| Formula | Symmetry | Case | Functional | Ionisation energy [eV] | experimental value |
|---|---|---|---|---|---|
| KO3Cl | - | (010) film, about 11 Å thick | DFT-PBEsol | 6.79 | - |
| alpha-quartz beryllium fluoride | P3_121 | (0001) facet, 10.4 Å film | DFT-PBEsol | 9.62 | - |
| t-zirconium dioxide | - | (1 0 0) facet, 5.4 Å film | DFT-PBEsol | 4.74 | - |
| Ga3SbAs2 | P3m1 | (11-20) facet, 6.3 Å film | PBE+D3(BJ) | 4.76 | - |
| cotunnite-type SrH2 | Pnma | (001) surface, 14.4 Å film | DFT-PBEsol | 4.19 | - |
| In3NP2 | P3m1 | (11-20) facet, 3.9 Å film | DFT (r2SCAN) | 5.65 | - |
| ZnSiN2 | R3m | (11-20) surface, 7.7 Å film | PBE0@PBE | 6.89 | - |
| Ga3P2As | I-4m2 | (100) surface, 3.9 Å film | DFT (LDA) | 5.48 | - |
| Si2N2O | Cmc21 | (010) surface, 8.3 Å film | DFT-PBEsol | 6.33 | - |
| β-germanium nitride | - | (0001) facet, 4.6 Å film | DFT-PBEsol | 6.14 | - |
| wurtzite ZnSe | P63mc | (10-10) surface, 13.8 Å film | DFT (LDA) | 5.69 | ZnSe (F-43m): ionisation energy = 6.7 eV (sum of band gap and electron affinity) |
| titanium diselenide | - | substitutional Hf on the Ti site (HfTi) in a sheet, 1 in 12 | DFT-PBE | 5.36 | - |
| silver chloride | - | (110) film, about 10 Å thick | DFT-PBEsol | 5.46 | - |
| Hf3ZrSe5S3 | - | sheet | DFT (r2SCAN) | 6.11 | - |
| 4H-cadmium iodide | - | sheet, 2 layers | PBE+D3(BJ) | 6.25 | - |
| Ge2Si | C2/c | (001) surface, 6.5 Å film, hydrogen-capped | DFT-PBEsol | 4.68 | - |
| BiSbTe3 | - | sheet | DFT-PBE | 5.08 | - |
| SiGe2N4 | P2_1/m | (0 1 0) facet, 6.0 Å film | WC | 6.10 | - |
| Cd3SSeTe | Imm2 | (1 0 0) facet, 4.4 Å film | DFT-PBEsol | 5.45 | - |
| In2AlP3 | Imm2 | (1 0 0) facet, 8.1 Å film | PBE+D3(BJ) | 5.26 | - |
| Cd5S3Se2 | R3m | (11-20) facet, 4.3 Å film | DFT-PBE | 5.91 | - |
| w-boron nitride | P6_3mc | (11-20) facet, 5.1 Å film | DFT-PBE | 6.56 | - |
| SiO2 | Cc | (010) surface, 4.4 Å film | DFT-PBE | 8.28 | SiO2 (amorphous): ionisation energy = 9.4 eV |
| sapphire (aluminum oxide) | - | (10-11) facet, 7.9 Å film | r2SCAN+D3(BJ) | 7.64 | - |